Simulation summary

Q: What does HSE06 give for Hf3TiO8 (C2/m) (-0.8% biaxial strain in the (001) plane)?
A: The calculated minimum direct band gap is 4.243 eV.

Q: What does r²SCAN give for AlGaCu2O4 (Pmma, #51) (remark: without LO-TO splitting)?
A: The top zone-centre optical mode is 788 cm-1.